First-principles data

| Crystal | Space group | System | Method | Net spin on all the B atoms [electrons] | Net spin on all the N atoms [electrons] |
|---|---|---|---|---|---|
| h-BN | No. 194 | pair made of a N-on-B antisite defect and a B vacancy, q = +1, S = 1, approximately C2v symmetry, experimental lattice | PBEsol on HSE06 geometries | 0.36 | 1.64 |